Simulation summary

| Compound | Symmetry | Case | Theory | Substitutional energy [eV] |
|---|---|---|---|---|
| HfTiN | Cmmm | Pb-on-Ti substitution, on 1 of 8 sublattice sites | SevenNet-l3i5 (machine-learned potential) | 3.19 |
| Ge2SiN4 | I-42d | O-on-N substitution, on 1 of 16 sublattice sites | DFT-PBE | -0.67 |